DFT results

bare α-Al2O3(0001), reaction Al* + SnCl4(g) → [1 Sn in Al's place, with 1 Cl adsorbed]* + AlCl3(g) at a top Al atom (originally bonded to 3 O), 1.37 nm² cell by ωB97M-V//r2SCAN+rVV10 (remark: not checked against measurements) -> conversion reaction energy 0.58 eV
CoO (100) surface, no adsorbates, reaction Co* + ZrCl4(g) → [1 Zr in Co's place, with 2 Cl adsorbed]* + CoCl2(g) at a top Co atom (originally bonded to 5 O), 1.42 nm² surface cell by RPBE//r2SCAN+rVV10 (remark: not checked against measurements) -> conversion reaction energy -1.00 eV